First-principles data

formula & theory & remark & ΔE_seg (reference: most stable solute site in bulk Ru, negative = segregation favored) [eV] \\
\hline
P migration along the hcp Ru (11-23)[1-100] symmetric tilt GB & DFT-r2SCAN & this method missed its lab check & -1.71 \\